formula	symmetry	case	theory	separation between the antimony atom and each of its 2 nearest oxygen atoms [angstrom]	Sb–O bond-stretching force constant (2 nearest O neighbours) [eV/Å²]	Sb–O distance (3rd nearest O atom) [angstrom]	Sb–O stretching force constant for the 3rd nearest O atom [eV/Å²]	4th shortest Sb–O interatomic distance [angstrom]	spring constant along the line from antimony to the 4th closest oxygen atom [eV/Å²]
beta-Ga2O3	C2/m	Ga-site Sb, charge-neutral, on the Ga(oct) sublattice	DFT-r2SCAN	2.14	5.3	2.16	4.0	2.24	2.2